DFT results

| formula | symmetry | system | functional | result | lab value |
|---|---|---|---|---|---|
| wurtzite AlSb | P63mc | -2.4% biaxial strain in the (11-20) plane | DFT (PBE) | lattice constant a 4.334 Å; lattice constant c 7.060 Å; density 4.216 g/cm³; mean distance to the nearest neighbour 2.659 Å; shortest distance from Al to its first shell of neighbours 2.659 Å; longest distance from Al to its first shell of neighbours 2.680 Å | unstrained AlSb (F-43m): density 4.26 g/cm³ (300 K) |
| GaAl2F9 | P-3m1 | - | DFT (PBE) | lattice constant a 5.232 Å; lattice constant c 6.423 Å; density 3.213 g/cm³; mean distance to the nearest neighbour 1.829 Å | - |